First-principles data

- Ru (P63/mmc), Al-B pair (Al on Ru's site and interstitial B), 96-site supercell, 4.51 Å apart, sharing 1 host neighbour, B beside 6 Ru: r2SCAN meta-GGA change in the relaxation volume on pairing -0.3 Å³, largest displacement of a host atom 0.14 Å, Bader charge of Al 2.02 e, shortest Al-Ru distance 2.58 Å, displacement of Al off the lattice site 0.07 Å, Bader charge of B -0.02 e